monoclinic BaAuAgSnGe (C2, No. 5) by HSE06 -> ΔHf -0.5 eV/atom
rhombohedral BaPdO₃ (R3̄, No. 148) by TPSS -> calculated minimum direct energy gap 0.908 eV
rhombohedral NaLaHf₂O₆ (R3, No. 146) by SCAN+rVV10 (remark: doubtful) -> atomic volume 13 Å^3/atom
rhombohedral AlSiS (R3̄m, No. 166), under biaxial strain of +0.75% in the (0001) plane by r²SCAN+rVV10 -> E(ε) − E(0) 1.182 meV/atom, mean in-plane stress σ∥ (positive = tensile) 1.202 GPa
hexagonal GeSb4Te7 (P-3m1), +2.4% uniaxial strain along [1-100] by r²SCAN+rVV10 (remark: without LO-TO splitting) -> highest Γ-point phonon frequency 171 cm^-1
triclinic BaAl₂SiSe₆ (P1, No. 1) by PBEsol -> lowest zone-centre optic mode frequency (negative when imaginary) 48.57 cm^-1
orthorhombic AlBNP (Pmc2₁, No. 26), ε_biax = +3% in the (100) plane, all other strains zero by PBEsol -> calculated minimum direct energy gap 0.779 eV
orthorhombic Bi₂OS₂ (Ibam, No. 72), shear strain of +1.5% between the [100] and [001] directions by PET-OMAD-S+D3(BJ) (machine-learned potential) -> E(ε) − E(0) 0.386 meV/atom, shear stress τ 0.401 GPa
monoclinic Ca₅B₃O₉F (Cm, No. 8), +1.5% strain along the [010] axis, no transverse cell relaxation by r²SCAN+D3(BJ) -> orientationally averaged electronic relative permittivity εr,∞ 2.774, zero-frequency electronic refractive index (directional average) 1.666
trigonal AcCuSeO₆ (P312, No. 149) by AM05+U -> total magnetic moment per atom 0.2 μB per atom
trigonal Li₂SnN₂ (P3̄m1, No. 164) by PBEsol on HSE06 bands + spin-orbit coupling -> μn (directional avg., T = 300 K) 520.2 cm²/Vs, electron mobility (⊥ c, 300 K) 531.7 cm²/Vs, μn (∥ c, T = 300 K) 497.0 cm²/Vs, directionally averaged hole mobility at 300 K 48.12 cm²/Vs, mobility of holes parallel to the basal plane at T = 300 K 63.82 cm²/Vs, hole mobility parallel to c at T = 300 K 16.74 cm²/Vs
triclinic Sr₄HfGe₃O₁₂ (P1̄, No. 2) by MACE-MPA-0 (machine-learned potential) -> atomic volume 12 Å^3/atom
orthorhombic silyl bromide (SiH₃Br) (Cmc2₁, No. 36), under 3 GPa pressure by HSE06+D3 -> lowest zone-centre optic mode frequency (negative when imaginary) 53.26 cm^-1
rhombohedral In₂PbBr₆ (R3, No. 146) by PET-MAD-S 1.6 (machine-learned potential) -> ΔHf -1.1 eV/atom
orthorhombic Ti₃LiAl₂ (Cmmm, No. 65) by HSE06 -> lowest zone-centre optic mode frequency (negative when imaginary) 189.7 cm^-1
rhombohedral LiBa₂AgBr₆ (R3, No. 146) by DD-RSH-CAM -> calculated minimum direct energy gap 5.874 eV